First-principles data

formula & symmetry & theory & mean density of states in a window of roughly ±0.2 eV centred on EF [states/eV per atom] \\
\hline
Ag7Zn3 & C2/m & r²SCAN+SOC & 0.237 \\